Calculated properties

monoclinic ZnNbO₃F (C2/m, monoclinic) (calculated at 600 K) was studied in DFT (r2SCAN), where its κL ∥ a (within one 100 nm grain) equals 1.7 W/(m K), its intragrain lattice thermal conductivity along b for a grain size of 100 nm equals 3.0 W/(m K) and its phonon thermal conductivity in the c direction inside one 100 nm grain equals 2.7 W/(m K).
Within DFT (r2SCAN), α-ZnP₂O₆ (C2/c, monoclinic) (calculated at 300 K) is found to have a κL ∥ a (within one 100 nm grain) of 2.1 W/(m K), an intragrain lattice thermal conductivity along b for a grain size of 100 nm of 2.0 W/(m K) and a phonon thermal conductivity in the c direction inside one 100 nm grain of 6.8 W/(m K).
rhombohedral CrVO₃ (R3̄, rhombohedral) (calculated at 300 K) was studied in r²SCAN+U, where its κL ∥ a (within one 100 nm grain) equals 18 W/(m K), its intragrain lattice thermal conductivity along b for a grain size of 100 nm equals 18 W/(m K) and its phonon thermal conductivity in the c direction inside one 100 nm grain equals 19 W/(m K).
Sr4SiP4 (P42/nmc) (at 300 K) was studied in r²SCAN+rVV10, where its κL ∥ a (within one 100 nm grain) equals 2.2 W/(m K), its intragrain lattice thermal conductivity along b for a grain size of 100 nm equals 2.2 W/(m K) and its phonon thermal conductivity in the c direction inside one 100 nm grain equals 2.2 W/(m K).
Within DFT (r2SCAN), monoclinic LiCaGaN₂ (P2₁/c, monoclinic) (calculated at 600 K) is found to have a κL ∥ a (within one 100 nm grain) of 2.9 W/(m K), an intragrain lattice thermal conductivity along b for a grain size of 100 nm of 2.7 W/(m K) and a phonon thermal conductivity in the c direction inside one 100 nm grain of 3.5 W/(m K).
Within DFT (r2SCAN), hexagonal Y₃MnGaS₇ (P6₃, hexagonal) (calculated at 600 K) is found to have a κL ∥ a (within one 100 nm grain) of 0.81 W/(m K), an intragrain lattice thermal conductivity along b for a grain size of 100 nm of 0.81 W/(m K) and a phonon thermal conductivity in the c direction inside one 100 nm grain of 1.2 W/(m K).
Within r²SCAN+rVV10, orthorhombic BaLu₂Te₄ (Pnma, orthorhombic) (calculated at 300 K) is found to have a κL ∥ a (within one 100 nm grain) of 0.91 W/(m K), an intragrain lattice thermal conductivity along b for a grain size of 100 nm of 1.9 W/(m K) and a phonon thermal conductivity in the c direction inside one 100 nm grain of 0.99 W/(m K).
Within r²SCAN+rVV10, trigonal W₃MoSe₆S₂ (P3m1, trigonal) (calculated at 300 K) is found to have a κL ∥ a (within one 100 nm grain) of 26 W/(m K), an intragrain lattice thermal conductivity along b for a grain size of 100 nm of 26 W/(m K) and a phonon thermal conductivity in the c direction inside one 100 nm grain of 0.35 W/(m K).
Within DFT (r2SCAN), tetragonal HfTi₂Pt₄Sb₄ (I4̄2m, tetragonal) (calculated at 600 K) is found to have a κL ∥ a (within one 100 nm grain) of 2.9 W/(m K), an intragrain lattice thermal conductivity along b for a grain size of 100 nm of 2.9 W/(m K) and a phonon thermal conductivity in the c direction inside one 100 nm grain of 2.6 W/(m K).
Within r²SCAN+rVV10, orthorhombic BaIn₂Te₂Se₂ (Cccm, orthorhombic) (calculated at 300 K) is found to have a κL ∥ a (within one 100 nm grain) of 1.4 W/(m K), an intragrain lattice thermal conductivity along b for a grain size of 100 nm of 0.89 W/(m K) and a phonon thermal conductivity in the c direction inside one 100 nm grain of 0.73 W/(m K).
orthorhombic PrYbSe₃ (Cmcm, orthorhombic) (calculated at 600 K) was studied in r²SCAN+rVV10, where its κL ∥ a (within one 100 nm grain) equals 1.3 W/(m K), its intragrain lattice thermal conductivity along b for a grain size of 100 nm equals 0.64 W/(m K) and its phonon thermal conductivity in the c direction inside one 100 nm grain equals 0.74 W/(m K).
tetragonal ordered Hf₀.₅Zr₀.₅O₂ (I4₁md, tetragonal) (calculated at 300 K) was studied in DFT (r2SCAN), where its κL ∥ a (within one 100 nm grain) equals 8.2 W/(m K), its intragrain lattice thermal conductivity along b for a grain size of 100 nm equals 8.2 W/(m K) and its phonon thermal conductivity in the c direction inside one 100 nm grain equals 11 W/(m K).
monoclinic AgInW₂O₈ (P2/c, monoclinic) (calculated at 300 K) was studied in DFT (r2SCAN), where its κL ∥ a (within one 100 nm grain) equals 1.2 W/(m K), its intragrain lattice thermal conductivity along b for a grain size of 100 nm equals 1.6 W/(m K) and its phonon thermal conductivity in the c direction inside one 100 nm grain equals 2.8 W/(m K).
orthorhombic MgZnSnO₄ (Imma, orthorhombic) (calculated at 300 K) was studied in DFT (r2SCAN), where its κL ∥ a (within one 100 nm grain) equals 8.8 W/(m K), its intragrain lattice thermal conductivity along b for a grain size of 100 nm equals 11 W/(m K) and its phonon thermal conductivity in the c direction inside one 100 nm grain equals 7.3 W/(m K).
β-NaFeO₂ (calculated at 600 K) was studied in r²SCAN+U, where its κL ∥ a (within one 100 nm grain) equals 2.8 W/(m K), its intragrain lattice thermal conductivity along b for a grain size of 100 nm equals 3.3 W/(m K) and its phonon thermal conductivity in the c direction inside one 100 nm grain equals 3.3 W/(m K).
monoclinic Sr₃Zn₂P₄ (C2/m, monoclinic) (calculated at 300 K) was studied in DFT (r2SCAN), where its κL ∥ a (within one 100 nm grain) equals 2.1 W/(m K), its intragrain lattice thermal conductivity along b for a grain size of 100 nm equals 3.0 W/(m K) and its phonon thermal conductivity in the c direction inside one 100 nm grain equals 1.9 W/(m K).